First-principles data

- polar orthorhombic HfO2 (space group Pca2₁), (111) film, -3% biaxial strain, homogeneous switching via Pbcm with O crossing the cation planes: r²SCAN+rVV10 average displacement of the anions with respect to the cations 0.639 Å, path-averaged dynamical charge of the anion -2.04 e